Computed values

compound	symmetry	system	theory	remark	result
amorphous In-Ga-Zn oxide (In:Ga:Zn = 2:1:2)	-	Ga atom (bonded to 4 O at 1.82 to 1.90 Å), defect-free, quenched sample 3	r²SCAN with semicore states	such values missed their lab check; a learned potential made the glass	quadrupole coupling C_Q of ⁷¹Ga -12.1 MHz
gas-phase reaction MoHCl3(thf)2 → MoCl2(thf)2 + HCl	-	thf: tetrahydrofuran	transition-state theory on ωB97M(2)//PBE0-D3(BJ)	not checked against measurements; the products need a change of spin	log10 of the high-pressure rate constant in s⁻¹ (200 °C) -7.0; log10 of the high-pressure rate constant in s⁻¹ (300 °C) -3.3; log10 of the high-pressure rate constant in s⁻¹ (400 °C) -0.8
bare Cu(111)	-	reaction HfI4 → HfI3* + I*, 0.88 nm² cell, gas at 10 Pa	transition-state theory on r²SCAN+rVV10	this method missed its lab check on sticking probabilities; the product can fall back, so it assumes a further step that takes 1 s	log10 of the net rate per site in s⁻¹, ignoring competing reactions (150 °C) -0.8; log10 of the net rate per site in s⁻¹, ignoring competing reactions (250 °C) -0.6; log10 of the net rate per site in s⁻¹, ignoring competing reactions (350 °C) -0.4; log10 of the net rate per site in s⁻¹, ignoring competing reactions (450 °C) -0.3
oxygen vacancy in low-density amorphous InGaZnO$_4$ (5.53 g/cm³)	-	realization no. 1 of the 168-atom cell	HSE06 (relaxed in HSE06)	a learned potential made the glass; not checked against measurements; the RPA puts such levels lower in energy	transition level below conduction band (+2/0, between each charge's most stable site) -0.01 eV
MoP	P$\bar{6}$m2	free-standing wire, 1.2 nm across and running along [10$\bar{1}$0],, wire stoichiometry Mo$_{22}$P$_{22}$, 44 atoms in the 1D unit cell	r2SCAN	this method missed its lab check on elements' work functions; magnetic here, unlike the bulk, perhaps spuriously	work function 4.39 eV
gas-phase dissociation InF3(PMe3) → InF2(PMe3) + F	-	-	r²SCAN-D4//ωB97X-D3(BJ)	not checked against measurements	bond dissociation energy at 0 K 4.75 eV
bare amorphous Al2O3	-	aniline adsorbed, 1.11 nm² cell, gas at 10 Pa	transition-state theory on HSE06-D3(BJ)//r²SCAN+rVV10	not checked against measurements; one patch of a glass that a learned potential made	log10 of the equilibrium fractional coverage by the intact molecule, ignoring reactions (250 °C) 0.0
amorphous sp²-BN	-	one Kr atom, solute at rest in its lowest-energy site in one amorphous cell, centred 2.76 Å from the nearest atom of the solute-free host, minimum solute–host separation r(Kr–N) = 3.01 Å	r²SCAN+rVV10	the glass is a bond-switching model	Bader charge of Kr 0.00 e; largest displacement of an atom of the glass 0.25 Å; strain energy of the glass 0.12 eV
near-interface V_Ga, fully strained (pseudomorphic) Al$_{0.5}$Ga$_{0.5}$N on GaN(0001)	-	Al$_{0.5}$Ga$_{0.5}$N side of interface 2, which is the N-polar (000$\bar{1}$) face of GaN, 6.0 Å in, 4 N nearest neighbours	HSE06	one site in one model; a metastable level; the defect moves or rebonds away from this site; this method missed its lab check	transition level above valence band of GaN (+3/+2) 0.83 eV; transition level below conduction band of GaN (+3/+2) 2.38 eV; transition level above valence band of Al0.5Ga0.5N (+3/+2) 1.30 eV; transition level below conduction band of Al0.5Ga0.5N (+3/+2) 2.85 eV
Si-I	-	complex formed by a substitutional Au impurity and the H interstitial, charge 0, spin 1, about Cs symmetry, nucleus: Au with 1 H at 1.71 Å and 4 Si at 2.36 to 2.55 Å, part of the defect and with the most spin	PBEsol on HSE06 geometries	the ground state is unsure	net spin on the atom (in its Voronoi cell) 0.257 electrons
Al(NMe2)3 adsorbed on hydroxylated monoclinic HfO2(-111), with 2.3 terminal OH and 2.3 bridging OH per nm²	-	undissociated, 0.76 molecules/nm²	HSE06-D3//r²SCAN+rVV10	not checked against measurements; counts from the monomer, though the vapour can be largely dimers	adsorption energy (negative if bound) -3.75 eV
electron-attachment-induced cleavage of vapor-phase TeCl$_2$ into neutral TeCl and the atomic chlorine anion	-	-	ωB97M-V//ωB97X-D3(BJ)	not checked against measurements	thermochemical threshold energy at 0 K -1.08 eV
Mg4Ir7As6	Im-3m	r2SCAN structure	r²SCAN with spin–orbit coupling	-	product ρλ of resistivity and mean free path (constant mean free path) 32.8 ×10⁻¹⁶ Ω m²
CCCC(ads) → 2 C2(ads) on NiSi$_2$(111) with Si termination	-	-	rev-vdW-DF2	not checked against measurements; the surface itself rearranges	reaction energy (each species adsorbed separately) 0.35 eV
otherwise unpassivated AlAs(110) surface	-	reaction PH3(g) + CH3* → PH2* + CH4(g) (exchange with a surface group; the molecule's H atom bonds to the surface group's C atom, and the rest of the molecule stays on the surface) at a surface Al atom, H on an adjacent As, 1.36 nm² surface cell	rev-vdW-DF2//r²SCAN+rVV10	not checked against measurements	activation barrier (from the adsorbed state) 1.06 eV; transition-state energy (relative to the separated reactants) 0.10 eV; reverse barrier (from the adsorbed products) 0.88 eV
tetragonal (P42/nmc) HfO2 with Gd on 12.5% of the cation sites and compensating vacancies on 3.12% of the O sites	-	clamped to the polar phase's (001) plane at -2% biaxial strain, in its own lowest orientation, one quasi-random Hf28Gd4O62 cell	PBEsol	not checked against measurements; the tetragonal cell is distorted, and is tetragonal only on average; 4f levels left out	calculated band gap (counting any defect levels) 4.25 eV
solid Ta2(NEt2)4Cl6	-	molecular solid, space group: P$\bar{1}$, formula units per primitive cell: 2	rev-vdW-DF2	-	mean Ta-Cl bond length 2.503 Å; mean Ta-N bond length 1.958 Å; shortest intermolecular Cl-H contact 2.75 Å; shortest intermolecular H-H contact 2.15 Å; shortest intermolecular Cl-C contact 3.51 Å
CaPdIn$_2$	Cmcm	r2SCAN-relaxed structure, a < c < b	LAK	-	ballistic conductance per area (across the (001) plane) 0.546 ×10¹⁵ S/m²; ballistic conductance per area (across the (100) plane) 0.476 ×10¹⁵ S/m²; ballistic conductance per area (across the (010) plane) 0.387 ×10¹⁵ S/m²; ballistic conductance per area (across the (110) plane) 0.469 ×10¹⁵ S/m²; ballistic conductance per area (across the (101) plane) 0.494 ×10¹⁵ S/m²; ballistic conductance per area (across the (011) plane) 0.509 ×10¹⁵ S/m²
the gas-phase dissociation InCl(NMe3) → In(NMe3) + Cl	-	-	ωB97M-V//ωB97X-D3(BJ)	not checked against measurements	bond dissociation energy at 0 K 4.64 eV
AlN	P6$_3$mc	WZ, [10$\bar{1}$0] tension, other σ$_{ij}$ = 0	r2SCAN	-	lowest phonon frequency (over a small supercell's wavevectors without the translations, negative if imaginary, at 15% tensile strain) 5.64 THz
CH$_3$C(O)$_2$CHC(C)O* → CH$_3$C(O)$_2$CC(C)O* + H* on Mo(110)	-	-	harmonic transition-state theory on optB88-vdW//rev-vdW-DF2	the same calculation in rev-vdW-DF2 missed its lab check on barriers	log10 of the forward rate constant in s⁻¹ (200 °C) -0.1; log10 of the forward rate constant in s⁻¹ (300 °C) 2.3; log10 of the forward rate constant in s⁻¹ (400 °C) 4.0; log10 of the backward rate constant in s⁻¹ (300 °C, per site at unit coverages) 3.4
a C dangling bond (backed by three Si, a C adatom over a second-layer C) near the interface of SiO2 on the polar faces of 4H-SiC	-	0.5 Å into the amorphous SiO2 from interface 1, the Si face, (0001), of 4H-SiC against SiO2, total charge 0, reaction: C• + H2 → C-H + H	HSE06	one path at one site in one model; the released atom ends up bonded, not free; this method missed its lab check	forward barrier 0.54 eV; reverse barrier 2.71 eV; reaction energy (final less initial state) -2.18 eV
Mn segregant at the coincidence interface between Mo(110) and β-Si$_3$N$_4$(0001)	-	1.05 nm² of interface per solute atom, surface cell ratio 15:2, relative rotation 19.5°, residual Si$_3$N$_4$ strain 3.6% / 1.5%	r2SCAN	this method missed its lab check; an idealized interface, with no sites tried inside the Si3N4; the fracture surfaces are metastable; includes a transfer of charge that parted faces wouldn't have	Rice-Wang change in the work of separation per solute atom (negative if embrittling) (solute on the Si3N4 fracture surface) -0.93 eV; change in the work of separation per area (solute on the Si3N4 fracture surface) -0.14 J/m²
CHCHC* dissociation into CHC* and CH* on the N/Ti-terminated TiN(100) surface	-	-	r²SCAN+rVV10//rev-vdW-DF2	the same calculation in rev-vdW-DF2 missed its lab check	activation barrier from the adsorbed reactant 1.85 eV